Computed values

Compound, Space group, System, Theory, Remark, Result
isolated Sc⁰–Mo⁰ atom pair, -, "lowest-lying state found, central collision (b = 0), energy in the centre-of-mass frame", scalar-relativistic LDA, not checked against measurements, r_min at 1 eV 1.581 angstrom; r_min at 3 eV 1.527 angstrom; r_min at 10 eV 1.409 angstrom; r_min at 30 eV 1.243 angstrom; r_min at 100 eV 1.014 angstrom; r_min at 300 eV 0.800 angstrom
process CBrI(g) + e⁻ → CBr(g) + I⁺(g) + 2e⁻, -, -, B2GP-PLYP-D3(BJ)//ωB97X-D3(BJ), this method's mean absolute error is over its lab check's limit, 0 K thermochemical limit for the reaction 12.26 eV
normal As–As bond in the vicinity of the In0.5Ga0.5As(001)/Al2O3 interface (In0.5Ga0.5As with As termination), -, "1.2 Å into the In0.5Ga0.5As from interface 1, the upper As-terminated (001) face of In0.5Ga0.5As against Al2O3, total charge 0, reaction: among the atoms of As-As + HF, a step that breaks As-As, Al-O and F-H and forms As-As, As-H, Al-F and Al-F", RPBE, one path at one site in one model; a more direct path may be much lower; an end point may not be fully relaxed; not checked against measurements, reverse activation energy 1.50 eV
orthorhombic Sn3Pd, #64, "structure optimized with r2SCAN, axes chosen so that a > c > b", LAK, -, "specific Sharvin conductance, (001) plane 0.348 ×10¹⁵ S/m²; specific Sharvin conductance, (100) plane 0.365 ×10¹⁵ S/m²; specific Sharvin conductance, (010) plane 0.386 ×10¹⁵ S/m²; specific Sharvin conductance, (110) plane 0.404 ×10¹⁵ S/m²; specific Sharvin conductance, (101) plane 0.371 ×10¹⁵ S/m²; specific Sharvin conductance, (011) plane 0.367 ×10¹⁵ S/m²"
tetragonal ZrO2 (P42/nmc) whose cation sites are 6.25% Al and 3.12% Ge and whose O sites are 1.56% vacant for charge compensation, -, "σ = 0, single SQS configuration, Zr29Al2GeO63", GGA-PBEsol, "not checked against measurements; the tetragonal cell is distorted, and is tetragonal only on average", average high-frequency dielectric constant ε_∞ 5.37
amorphous InGaO_x (In/Ga = 3/1), -, "O atom (bonded to 3 In and 1 Ga; 2.87 Å from the defect) at interstitial H (charge -1; as H on metal; nearest metals Ga at 1.7 Å, In at 1.7 Å, Ga at 2.6 Å, In at 2.9 Å and In at 3.4 Å)", LAK on r²SCAN geometries, such values missed their lab check; a learned potential made the glass; usually not the lowest form at this charge; includes a lasting rearrangement of the glass, C_Q (e²qQ/h) of ¹⁷O 3.39 MHz
hydrolysis of the Si–O bond of Si(CH3)2(OH)-OSi(OH)3 (a low-k organosilicate cluster model) in aqueous solution, -, "3 additional explicit water molecules, pure water, associative mechanism", PBE0-D3(BJ)/SMD//B3LYP-D4, this method missed its lab check, maximum Gibbs energy rise from the reactants or any minimum to a later transition state at 25 °C 129.1 kJ mol⁻¹; log10 of the Eyring rate constant per bond (s⁻¹) in pure water at 25 °C -9.8
rearranged NH2- and NH-terminated amorphous Si3N4 surface in which 2.6 NH2 groups per nm² have been replaced by bromine, -, "periodic surface cell, 1.16 nm² in area", r²SCAN+rVV10, one patch of a glass that a learned potential made, "average Bader charge, before surface modification, on surface Si atoms that receive 1 added Br 3.19 e; mean atoms-in-molecules (AIM) Bader charge after the modification for surface Si having 1 added Br in its coordination shell 3.08 e; mean Si–N back-bond length before modification, for back bonds that stay intact, surface Si bonded to 1 of the added Br 1.768 angstrom; post-modification average Si–N back-bond distance (unbroken bonds) at surface Si sites with 1 added Br 1.757 angstrom"
alpha-quartz silica, -, "interstitial oxygen, charge +1, spin 1/2, about C1 symmetry, nucleus: O with 1 O at 1.31 Å and 1 Si at 1.78 Å, with the most spin", HSE, -, smallest-magnitude principal value of the ¹⁷O hyperfine tensor 42.7 MHz; principal component of A(¹⁷O) with the second-largest magnitude 46.3 MHz; ¹⁷O principal hyperfine coupling constant (largest in magnitude) -213 MHz; core spin-polarisation contribution to A_iso(¹⁷O) 70.3 MHz
hexagonal GaN (gallium nitride), #186, "interstitial copper atom at an extrinsic-type stacking fault lying in the (0001) plane, in the q = +1 charge state", PBEsol on r²SCAN geometries, not checked against measurements, "ΔE_seg (most stable site in or adjacent to the polar fault vs. the side where the guest is lower in energy, < 0 if bound) -0.067 eV"
gaseous ZnH(NEt2), -, name: (diethylamido)hydridozinc, ωB97M-V//ωB97X-D3(BJ), -, "N 2p character of the vertically ionized orbital 75 %; H 1s character of the vertically ionized orbital 18 %; r_rms (ionized orbital, vertical ionization) 1.5 angstrom"
"the aqueous conversion of [Cu(C6H5N3)(H2O)5]²⁺ (octahedral, doublet, ligand bound by 1 ring N, protonated at ring N) to [Cu(C6H5N3)(H2O)4]²⁺ (square pyramidal, doublet, ligand bound by 1 ring N, protonated at ring N)", -, "balanced by liquid water; ligand, in any protonation state: benzotriazole", ωB97M-V/SMD//B3LYP-D4 with no outer waters, not checked against measurements; a structure keeps a stray imaginary mode, ΔG°(25 °C) 5.8 kJ mol⁻¹
Hf(NH2)Cl3(ads) → HfCl3(ads) + NH2(ads) on mixed-terminated (Hf/N) HfN(100), -, -, optB88-vdW//rev-vdW-DF2, the same calculation in rev-vdW-DF2 missed its lab check; the program warned about an electronic state, reaction barrier measured from the adsorbed reactant 1.52 eV
"bare buckled-dimer Si(100), p(2×2) cell, following chlorine adsorption to 1.7 × 10¹⁴ cm⁻²", -, "reaction HCl(g) → Cl(surface) + 1/2 H2(g), periodic surface cell, 1.18 nm² in area", rev-vdW-DF2//r²SCAN+rVV10, r2SCAN+rVV10 missed its lab check on metals, "coverage-averaged reaction energy, 0 → this coverage -1.74 eV"
"O-covered Mo(110) (0.50 ML, threefold sites, 2×1)", -, "O atom (in O4Ru; bonded to Ru, and to 3 Mo of the surface; one of 2 alike) of reacted RuO4 (split into O3Ru (on Mo) and O (on Mo)), coverage 0.89 × 10¹⁴ cm⁻²", PBEsol ΔSCF on r²SCAN+rVV10 geometries, "its lab check passed, but had no case like this; other products may be lower", O 1s XPS peak position on a Fermi-referenced binding-energy scale calibrated with one measured line 530.47 eV
Mo(NH2)(CO)3 adsorbate on the mixed molybdenum/nitrogen termination of beta-Mo2N(001), -, -, optB88-vdW//rev-vdW-DF2, the same calculation in rev-vdW-DF2 missed its lab check, "reaction energy of formation from solid molybdenum and the gases CH4, H2O, NH3 and H2 2.32 eV"
"Co adatom on a free-standing 1H-WS2 monolayer with two neighbouring V_S2 column vacancies, top and bottom S missing in each", -, -, r²SCAN+rVV10, not checked against measurements; assumes that the spin changes freely, "ΔE‡ for passage through the sheet, relative to the landing site 1.94 eV"
"Mg-substituted wurtzite GaN, 6.25% on cation sites, with 2.08% of N sites vacant to compensate", -, "zero stress, one Ga45Mg3N47 SQS supercell, coherent switching path through the planar layered-hexagonal structure", r²SCAN+rVV10, this method missed its lab check; real films switch at far lower fields, "intrinsic coercive field from the maximum slope of the switching path, forward 41.1 MV/cm; backward intrinsic coercive field (maximum-slope estimate from the switching path) 42.4 MV/cm"
gaseous SF4Br, -, name: bromotetrafluorosulfur, ωB97M-V//ωB97X-D3(BJ), "a species has a lower, rearranged form; the neutral has a lower form", energy change on geometry relaxation after vertical ionization of the neutral (cation breaks into loosely associated fragments) -2.47 eV; anion energy change on optimisation from the neutral molecule's geometry -2.32 eV
w-CoO(0001) with a bridging OH density of 5.7 × 10¹⁴ cm⁻² (Co native oxide model), -, "HfCl4 adsorbed on a full inhibitor layer of acetylacetone (enol) (bound by Hacac + OH* → C5H7O2* + H2O; 2.8 per nm²), less one molecule per cell,, 1.40 nm² surface unit cell, gas-phase pressure of 10 Pa", transition-state theory on r²SCAN+rVV10, not checked against measurements; with estimated vibrations, "log10 θ_mol,eq (fractional, non-reactive) at 250 °C 0.0"
amorphous SiO2 on β-Ga2O3(-201), -, O atom (bonded to 2 Si at 1.66 to 1.70 Å and 1 Ga at 2.12 Å; 1.5 Å into the amorphous SiO2 from the interface) in a stack, HSE, one small model of the interface, ground-state intrinsic atomic orbital charge q_IAO of O -0.84 e
3C-silicon carbide, -, cadmium-for-silicon substitution, DD-RSH-CAM, -, "zero-phonon line (ZPL) for electron capture at q = 0 1.23 eV; relaxation energy E_rel (electron capture, initial charge 0) 0.28 eV; mean phonon energy ħω for electron capture at q = 0 70 meV; Huang–Rhys factor (lower bound) for electron capture in the 0 charge state 4.0; classical barrier for nonradiative electron capture in the 0 charge state 0.81 eV; emission peak energy for radiative electron capture in charge state 0 0.95 eV"
B at the interface of a Σ7 (0001) twist bicrystal of hcp Ru, -, "interstitial, 2.26 solute atoms/nm²", r²SCAN + Landauer transport, this method missed its lab check on pure metals' clean boundaries; the solute changed the boundary's structure; may not be converged, Δγ_GB (specific resistance change from the clean GB) -0.044 fΩ m²; AR 0.583 fΩ m²; average reflection probability R 49.6 %; ballistic Landauer conductance per unit area 0.8504 ×10¹⁵ S/m²
substitutional Pt on the Rh site 3.3 Å below the Si-terminated (011) surface of MnP-type RhSi, -, c > a > b cell setting, BEEF-vdW on rescaled rev-vdW-DF2 geometries, the same calculation in rev-vdW-DF2 missed its lab check on pure metals, "ΔE_sub (Pt from Pt(s), Rh to Rh(s)) 0.19 eV"